Computed values

formula, symmetry, system, experimental value, functional, energy of formation [eV/atom]
SrPo6Te2, "P4/nmm, No. 129", -, -, r²SCAN, -0.42
TaAgS2, "P-6m2, No. 187", -, -, r²SCAN, -0.89
PbZr, "Fm-3m, No. 225", -, -, r²SCAN+rVV10, -0.21
Na7TaAs4, P-43m, -, -, r²SCAN+rVV10, -0.55
Na2Al2O(BO3)2, P-3m1, -, -, HSE06, -2.60
SnInCu4, "F-43m, No. 216", -, -, r²SCAN, 0.04
CdBi4Te7, "P-3m1, No. 164", -, -, r²SCAN+rVV10, -0.30
CuPtB, "R3m, No. 160", -, -, r²SCAN+rVV10, 0.03
KSrP, P4/nmm, -, -, r²SCAN+rVV10, -0.87
strontium iodide, "Pnma, No. 62", -, SrI2 (Pbca): formation enthalpy -570 kJ/mol (298 K), r²SCAN+rVV10, -1.92
Cs2GeBr2F4, "I4/mmm, No. 139", -, -, r²SCAN+rVV10, -2.44
Li2ZnAl2, R-3m, -, -, r²SCAN, -0.11
Pd5K2Se6, "P-3m1, No. 164", -, -, r²SCAN, -0.59
ThBa2S3, "P-3m1, No. 164", -, -, PBEsol, -2.01
Al4Hf, "I4/m, No. 87", -, -, r²SCAN, -0.20
BaIr2P2, I4/mmm, -, -, PBEsol, -0.90
tungsten monohydride, "P6_3/mmc, No. 194", -, -, r²SCAN, 0.19
Ga2Zn, "P4/mmm, No. 123", -, -, r²SCAN, 0.07
yellow-phase rubidium lead iodide, -, -, -, r²SCAN+rVV10, -1.15
InY2KTe4, "R-3m, No. 166", -, -, r²SCAN+rVV10, -1.40
LiBO2, P21/c, -, formation enthalpy -1018 kJ/mol (monoclinic), r²SCAN, -2.55
Bi3CsS5, "Pnma, No. 62", spin polarisation off, -, r²SCAN+rVV10, -0.69
Al2RhLi3, "Amm2, No. 38", -, -, r²SCAN, -0.37
potassium germyl, "R3m, No. 160", -, -, r²SCAN, -0.16